Simulation summary

When the Sn_{Ge}⁰ defect (site 2 of 4) in tin germanide SnGe₄ [C2/m, No. 12] (30-atom cell, Ge-rich) is calculated with PET-OMat-S (machine-learned potential), the E_form is 0.0 eV.